DFT results

Ca₃Pb₆ThTl₂ (P-3m1) / r2SCAN, intrinsic part, bands filled at 300 K / spin Hall conductivity σ_SH from the r2SCAN meta-GGA: 541 ħ/e S/cm / r²SCAN intrinsic SHC for a spin current polarized along its flow direction: 281 ħ/e S/cm
AuSnTe (P213) / r2SCAN, intrinsic part, bands filled at 300 K / spin Hall conductivity σ_SH from the r2SCAN meta-GGA: 119 ħ/e S/cm / r²SCAN intrinsic SHC for a spin current polarized along its flow direction: 118 ħ/e S/cm